DFT results

compound & space group & functional & remark & result \\
\hline
PbSe(100) (Fm3̄m) on a BiSe₂(101̄) (C2/m) substrate & - & r²SCAN+rVV10 with HSE06 band edges & - & valence band discontinuity ΔEv (positive if higher in the film) 0.722 eV; conduction band discontinuity ΔEc (positive if higher in the film) 0.0885 eV \\
interface between Hf(0001) and HfO₂(110) (polar orthorhombic hafnia type) & - & r²SCAN+rVV10 & this method failed a lab check: a work of adhesion's change between two substrates & work of separation (WoS) 2.37 J m-2; work of adhesion Wad (at most 2γ_metal) 2.37 J m-2; wetting angle 84.5 deg \\
Ca2Pd3O8 & R-3m & r2SCAN & - & epitaxial strain on 4H-SiC(0001) at the optimal symmetry-conserving lattice match 0.6 %; MCIA on 4H-SiC(0001) (mismatch ≤ 2%) 33 Å²; epitaxial strain on 4H-SiC(0001) at the optimal symmetry-conserving simple lattice match 0.6 %; strain ε of the best simple epitaxial fit to 4H-SiC(0001) 0.6 % \\
Hf₃Si₂(100) (P4/mbm)/W(100) (Im3̄m) & - & r²SCAN+rVV10 & - & work of interfacial separation 5.14 J m-2; shortest interatomic distance across the interface 2.59 Å; ΔΦ (film relative to the substrate) -0.903 eV \\